DFT results

Compound & Case & Theory & Remark & Result \\
\hline
OH-terminated m-HfO2(001) (7.6 bridging OH nm⁻²) & Cl atom (bonded to Cl) of intact adsorbed Cl2, adsorbed at a surface density of 0.95 × 10¹⁴ per cm² & r²SCAN on r²SCAN+rVV10 geometries & - & ground-state partial charge on Cl from Bader analysis -0.11 e \\
OH-terminated m-ZrO2(-111) (4.5 bridging OH nm⁻²) & Cl atom (bonded to Al) of intact adsorbed AlCl3, adsorbed at a surface density of 0.75 × 10¹⁴ per cm² & r²SCAN on r²SCAN+rVV10 geometries & a bond of the surface opens & ground-state partial charge on Cl from Bader analysis -0.82 e; Bader atomic charge q(Cl) in the core-hole final state, hole charge counted 0.02 e; adsorbate Bader electron gain in the core-hole state (overstates charge transfer) 0.15 \\